Simulation summary

reaction of adsorbed Al(N(CH3)2)3 with adsorbed CuCl to Al(N(CH3)2)3Cl* + Cu* on η2 phase CuAl(001), Al/Cu-terminated, axes b < c < a / rev-vdW-DF2 (remark: this method puts whole depositions too far uphill) / reaction energy (each species adsorbed separately): -0.04 eV
NbB2 (P6/mmm), Ga on Nb's site / PBEsol on r2SCAN geometries (remark: not checked against measurements) / solution energy (against bulk Ga and bulk Nb): 4.38 eV